{"formula": "hexagonal Y6RuIn2", "sg": "No. 189", "case": "neutral In-on-Y antisite (13-fold site), 54-atom cell, from the pure elements", "xc": "DFT (r2SCAN)", "formation energy [eV]": -0.25}
{"formula": "tetragonal MnGa2O4", "sg": "No. 82", "case": "neutral vacant Mn site, 35-atom cell, from the pure elements", "xc": "hybrid DFT (HSE06)", "remark": "doubtful: it includes the strain energy of another functional's geometry", "formation energy [eV]": 5.46}
{"formula": "monoclinic ordered GaTe0.5S0.5", "sg": "No. 8", "case": "neutral vacant Ga site (site 1 of 6), 36-atom cell, from the pure elements", "xc": "MS2", "remark": "doubtful: it includes the strain energy of another functional's geometry", "formation energy [eV]": 2.59}
{"formula": "MgRh2BiO6", "sg": "R3", "case": "neutral O vacancy (3-fold site), 40-atom cell, from the pure elements", "xc": "DFT (LDA)", "remark": "doubtful: it includes the strain energy of another functional's geometry", "formation energy [eV]": 3.77}
{"formula": "monoclinic CaPb2SnTe4", "sg": "No. 10", "case": "neutral vacant Te site (next to 1 Ca, 3 Pb and 2 Sn), 32-atom cell, from the pure elements", "xc": "r2SCAN+rVV10", "remark": "doubtful: it includes the strain energy of another functional's geometry", "formation energy [eV]": 2.62}
{"formula": "InSb5Te9", "sg": "P3m1", "case": "neutral In-on-Sb antisite (site 3 of 5), 45-atom cell, from the pure elements", "xc": "hybrid DFT (HSE06)", "remark": "doubtful: it includes the strain energy of another functional's geometry", "formation energy [eV]": -0.58}
{"formula": "monoclinic CaLa5Au6", "sg": "No. 12", "case": "neutral vacant Au site (next to 6 Au, 2 Ca and 6 La), 24-atom cell, from the pure elements", "xc": "PET-OMAD-S (machine-learned potential)", "formation energy [eV]": 1.73}
{"formula": "RuPt4NiGe4", "sg": "Amm2", "case": "neutral Ge vacancy (next to 2 Ni, 4 Pt and 2 Ru), 30-atom cell, from the pure elements", "xc": "hybrid DFT (HSE06)", "remark": "doubtful: it includes the strain energy of another functional's geometry", "formation energy [eV]": 2.24}